First-principles data

With r2SCAN+U, we obtain for BaAg2O4 (I41/a, No. 88) a formation enthalpy of -1.16 eV/atom.
With r2SCAN+rVV10, we obtain for MgHg2Se2S (Cmc21, No. 36) a net spin moment of 0.00 μ_B/atom.
Calculations on Sc9Ge3N5 (P-62m, No. 189) with DFT-r2SCAN yield a mean atomic volume of 15.0 A^3/atom.
Calculations on alpha-calcium pentafluoroaluminate with HSEsol yield a calculated Eg^dir of 9.63 eV, a density of 2.99 g/cm3 and a ΔE vs. competing phases of -1 meV/atom.